Computed values

With HSEsol, we obtain for TiMo (Pm3̄m) a computed electronic band gap of 0.0 eV.
With OFR2, we obtain for Cu₂MgAu (P4/mmm) (fixed AuAgCu₂ cell) a computed electronic band gap of 0.0 eV.
Calculations on Mg4IrRhSn2 (P-6m2) with HSE06 yield a computed electronic band gap of 0.0 eV.
Calculations on In₂Ru₃Ta (P4/mmm) with HISS yield a computed electronic band gap of 0.0 eV.
With r2SCAN+D3(BJ)-ATM, we obtain for grossite (monocalcium dialuminate) a computed electronic band gap of 4.8 eV.
Calculations on TlMgZnBO3Br2 (R3) with PBE0 yield a computed electronic band gap of 5.1 eV.
Calculations on HgSnCs₂Br₆ (R3̄) (ε_biax = +3.6% in the (0001) plane, all other strains zero) with GW (G₀W₀@HSE06) yield a computed electronic band gap of 1.4 eV.
Calculations on Cs₂Sr₂AsBi (P4mm) with DD-PBE0 yield a computed electronic band gap of 1.7 eV.
Calculations on Sr2AgZn (Fm-3m) with HSE06 yield a computed electronic band gap of 0.0 eV.
With optB88-vdW, we obtain for Hf4Au4InGa3 (P-43m) (at 1 GPa) a computed electronic band gap of 0.6 eV.
With HSE03, we obtain for famatinite-type Cu₃AsSe₄ (remark: doubtful) a computed electronic band gap of 0.2 eV. Experimentally, Cu3AsSe4 (I-42m) has a band gap of 0.88 eV (298 K).
With LDA, we obtain for ScYO₂ (R3̄m) a computed electronic band gap of 0.0 eV.
With r2SCAN0, we obtain for ScBr3 (R-3) a computed electronic band gap of 5.2 eV. Experimentally, it has an optical gap of 3.5 eV (p to d band edge, approximate, optical absorption).
Calculations on ZnAgCaSi₂ (I4̄m2) (ε_biax = +3% in the (001) plane, all other strains zero) with HSE06 yield a computed electronic band gap of 0.0 eV.
Calculations on ZnCaC₂N₄ (R3̄m) (1/1 superlattice) with HSE06 yield a computed electronic band gap of 4.1 eV.
With HSEsol, we obtain for InCuTiZr (P4mm) a computed electronic band gap of 0.0 eV.